DFT results

crystal & symmetry & method & remark & result \\
\hline
BaMgPF & P4/nmm & HSE06 & - & computed E$_g$ (direct) 2.46 eV; computed SOC-corrected band gap 2.43 eV \\
monoclinic PuSm$_2$Sr$_3$N$_6$ & C2/m & HSE06 & 4f levels left out & computed E$_g$ (direct) 1.67 eV \\
FeV$_2$O$_5$ & Cmcm & HSE06 & - & computed E$_g$ (direct) 1.56 eV \\
C12H14N2O4Zn & P-1 & HSE06 & - & computed E$_g$ (direct) 2.57 eV; computed SOC-corrected band gap 2.57 eV \\
Tl$_2$TeAt$_4$ & I4/mmm & HSE06 & - & computed E$_g$ (direct) 1.70 eV; computed SOC-corrected band gap 0.98 eV; computed E$_g$^dir (with SOC) 0.98 eV \\
ZnCr$_2$TiO$_6$ & R3 & r2SCAN+U & - & computed E$_g$ (direct) 2.56 eV \\
Nd3ReO7 & Cmcm & HSE06 & 4f levels left out & computed E$_g$ (direct) 1.66 eV \\
RbSnBr2F & P21/m & HSE06 & - & computed E$_g$ (direct) 3.61 eV; computed SOC-corrected band gap 3.55 eV; computed E$_g$^dir (with SOC) 3.55 eV \\
AlW3O8 & P-1 & HSE06 & - & computed E$_g$ (direct) 0.93 eV \\
Cu$_2$HgSiSe$_3$S & Cm & HSE06 & - & computed E$_g$ (direct) 1.08 eV; computed SOC-corrected band gap 1.04 eV; computed E$_g$^dir (with SOC) 1.04 eV \\
SrNbSi$_2$O$_7$ & C2 & HSE06 & - & computed E$_g$ (direct) 2.39 eV \\
La$_2$PH$_3$ & P$\bar{3}$m1 & HSE06 & - & computed E$_g$ (direct) 1.98 eV; computed SOC-corrected band gap 1.51 eV \\
Si$_2$BP & I$\bar{4}$2d & GW (G₀W₀@r2SCAN) & - & computed E$_g$ (direct) 1.07 eV; quasiparticle renormalization factor Z at the VBM 0.78; quasiparticle weight at the conduction band minimum 0.80 \\
CuS$_3$I & P1 & HSE06 & - & computed E$_g$ (direct) 2.65 eV; computed SOC-corrected band gap 2.25 eV; computed E$_g$^dir (with SOC) 2.55 eV \\
Sr$_2$PaSe$_4$ & Pbam & r2SCAN+rVV10 & - & computed E$_g$ (direct) 0.86 eV; computed SOC-corrected band gap 0.72 eV \\
C10H10F2S2 & P-1 & HSE06 & - & computed E$_g$ (direct) 4.21 eV; computed SOC-corrected band gap 4.21 eV \\
NaOs$_2$Br$_8$ & P$\bar{1}$ & HSE06 & - & computed E$_g$ (direct) 0.95 eV \\
monoclinic UCs$_4$Br$_7$ & C2/m & HSE06 & - & computed E$_g$ (direct) 2.81 eV \\
Ca$_2$InMoO$_6$ & P2$_1$/c & HSE06 & - & computed E$_g$ (direct) 1.96 eV \\
BaMnV$_2$O$_8$ & C2/m & HSE06 & - & computed E$_g$ (direct) 3.50 eV \\
Ba$_3$Sc$_2$Sb$_4$ & C2/m & HSE06 & - & computed E$_g$ (direct) 0.64 eV; computed SOC-corrected band gap 0.35 eV; computed E$_g$^dir (with SOC) 0.61 eV \\
CaSn$_2$S$_5$ & P$\bar{1}$ & r2SCAN+rVV10 & - & computed E$_g$ (direct) 1.26 eV; computed SOC-corrected band gap 1.24 eV \\
FrAuPaTe$_3$ & Cmcm & r2SCAN+rVV10 & - & computed E$_g$ (direct) 0.78 eV; computed SOC-corrected band gap 0.61 eV \\
Cs$_3$Br$_2$F & Cmcm & HSE06 & - & computed E$_g$ (direct) 5.06 eV; computed SOC-corrected band gap 4.99 eV \\
BaAs$_2$S$_4$ & P1 & r2SCAN+rVV10 & - & computed E$_g$ (direct) 2.18 eV \\
Rb$_2$TcBr$_4$Cl$_2$ & I4/mmm & HSE06 & - & computed E$_g$ (direct) 2.69 eV \\
Ce2NiF10·8H2O & P21/c & HSE06 & - & computed E$_g$ (direct) 2.20 eV \\
RbHg$_2$RuBr$_8$ & P$\bar{1}$ & HSE06 & - & computed E$_g$ (direct) 1.97 eV \\
ordered K$_{1.5}$Na$_{0.5}$F$_3$ & C2/c & HSE06 & - & computed E$_g$ (direct) 2.78 eV \\
C$_6$ON$_2$S$_4$F & Cmc2$_1$ & HSE06 & - & computed E$_g$ (direct) 0.05 eV \\
Rb$_2$MnP$_4$O$_{12}$ & P2$_1$/c & HSE06 & - & computed E$_g$ (direct) 5.56 eV \\
HoAlF$_6$ & Fm$\bar{3}$m & HSE06 & 4f levels left out & computed E$_g$ (direct) 9.54 eV \\